Computed values

At the HSE06 level, Pb2ScTaO6 (lead scandium tantalum oxide) (No. 25) shows a calculated band gap of 3.54 eV. According to r2SCAN, SrCu (No. 166) (under biaxial strain of +1.5% in the (0001) plane, other dimensions fixed) has a calculated band gap of 0.00 eV.